DFT results

When RbLiAlF5 (space group Imma, orthorhombic) is calculated with a learned potential, on a structure that the potential relaxed and DFT didn't, the volume after relaxation with a machine-learning interatomic potential instead of DFT is 13.25 Å³/atom, the MLFF formation energy E_form of the MLFF-optimised structure without DFT re-optimisation is -3.548 eV/atom and the ML-potential decomposition energy (negative if stable, structure relaxed by the potential and not by DFT) is 37 meV/atom.